Computed values

| compound | symmetry | case | theory | result |
|---|---|---|---|---|
| NbFeB2 | Pnma | - | PBEsol+DMFT at 600 K with a fixed double counting, paramagnetic | DMFT spectral gap in the paramagnetic state 0.0 eV; DMFT mass renormalization 2.26; γ_DMFT per f.u. 25.0 mJ/(mol K²); maximum root-mean-square z component of the instantaneous local moment in DMFT 1.95 Bohr magnetons; maximum persistent local moment μ_loc (one Cartesian component, paramagnetic DMFT) 0.91 Bohr magnetons |
| Ni₉Sn | Cmmm, orthorhombic | double counting: fixed, bands: pbesol, kelvin: 600 | PBEsol+DMFT at 600 K with a fixed double counting, paramagnetic | DMFT spectral gap in the paramagnetic state 0.0 eV; DMFT mass renormalization 1.90; γ_DMFT per f.u. 112.8 mJ/(mol K²); maximum persistent local moment μ_loc (one Cartesian component, paramagnetic DMFT) 0.30 Bohr magnetons; maximum root-mean-square z component of the instantaneous local moment in DMFT 1.04 Bohr magnetons |
| Rh3RuO8 | Immm | double counting: fixed, bands: r2scan, kelvin: 600 | r2SCAN+DMFT at 600 K with a fixed double counting, paramagnetic | DMFT spectral gap in the paramagnetic state 0.0 eV; DMFT mass renormalization 1.32; γ_DMFT per f.u. 26.9 mJ/(mol K²); maximum persistent local moment μ_loc (one Cartesian component, paramagnetic DMFT) 0.41 Bohr magnetons; maximum root-mean-square z component of the instantaneous local moment in DMFT 1.62 Bohr magnetons |
| HfTiMn4 | R3m | double counting: fixed, bands: r2scan, kelvin: 600 | r2SCAN+DMFT at 600 K with a fixed double counting, paramagnetic | DMFT spectral gap in the paramagnetic state 0.0 eV; maximum persistent local moment μ_loc (one Cartesian component, paramagnetic DMFT) 0.89 Bohr magnetons; maximum root-mean-square z component of the instantaneous local moment in DMFT 2.23 Bohr magnetons |
| Mn₂Te₃ | P3̄1c, trigonal | double counting: fixed, kelvin: 600 | r2SCAN+DMFT at 600 K with a fixed double counting, paramagnetic | DMFT spectral gap in the paramagnetic state 0.0 eV; maximum persistent local moment μ_loc (one Cartesian component, paramagnetic DMFT) 3.76 Bohr magnetons; maximum root-mean-square z component of the instantaneous local moment in DMFT 3.90 Bohr magnetons |
| CoZn | P4/mmm, tetragonal | double counting: fixed, kelvin: 600 | r2SCAN+DMFT at 600 K with a fixed double counting, paramagnetic | DMFT spectral gap in the paramagnetic state 0.0 eV |
| AcCoNi₂ | R3̄m, rhombohedral | double counting: fixed, bands: r2scan, kelvin: 600 | r2SCAN+DMFT at 600 K with a fixed double counting, paramagnetic | DMFT spectral gap in the paramagnetic state 0.0 eV; maximum persistent local moment μ_loc (one Cartesian component, paramagnetic DMFT) 0.46 Bohr magnetons; maximum root-mean-square z component of the instantaneous local moment in DMFT 1.47 Bohr magnetons |
| Sc₃Co₂Pd₄Sn₃ | I4/mmm, tetragonal | double counting: fixed, bands: r2scan, kelvin: 600 | r2SCAN+DMFT at 600 K with a fixed double counting, paramagnetic | DMFT spectral gap in the paramagnetic state 0.0 eV; maximum persistent local moment μ_loc (one Cartesian component, paramagnetic DMFT) 0.53 Bohr magnetons; maximum root-mean-square z component of the instantaneous local moment in DMFT 1.42 Bohr magnetons |